Crystal, Space group, Method, Remark, K0 [GPa]
barium zirconium tantalum oxide Ba2ZrTaO6, "Fm-3m, no. 225", r2SCAN, -, 177
beryllium copper gallium selenide BeCuGaSe3, "Cm, no. 8", PET-OMAD-S+D3(BJ) (machine-learned potential), -, 76
intermetallic Ta6V7, "R-3m, no. 166", PET-OMat-S (machine-learned potential), -, 182
Zr2N2O, "I4/mmm, no. 139", SevenNet-0 (machine-learned potential), -, 132
hafnium zirconium chromium nitride HfZr2Cr2N5, "C2/m, no. 12", PBEsol, -, 244
intermetallic Mo6Ag, "Fmmm, no. 69", EAM (force field), -, 213
Mn2Mg2TeSe3, "Fmm2, no. 42", PBEsol, not the ground state, 49
intermetallic Au5Ag2, "C2/c, no. 15", PET-MAD-S 1.6 (machine-learned potential), -, 112